Calculated properties

compound, symmetry, system, functional, result
KHoW2O8, C2/c, -, r²SCAN, electron Frohlich coupling 5.38; electron polaron binding 363 meV; hole Frohlich coupling 7.12; mean longitudinal polar phonon 62 meV
MoTeSe, R3m, -, r²SCAN+rVV10, volume 23.0 Å³/atom
MgGa2SnAs4, I-42m, at 300 K, r²SCAN+rVV10, median free path (heat carriers) 230 nm; median speed (heat carriers) 2.3 km/s; median lifetime (heat carriers) 99 ps
Sr3Ga2P4, Pnnm, hole-type charge carriers, HSE06 + SOC, Seebeck coefficient at 600 K (doping 1e+18 per cm³) 549 μV/K; Seebeck coefficient at 600 K (doping 1e+19 per cm³) 352 μV/K; Seebeck coefficient at 600 K (doping 1e+20 per cm³) 170 μV/K; Seebeck coefficient at 600 K (doping 1e+21 per cm³) 55 μV/K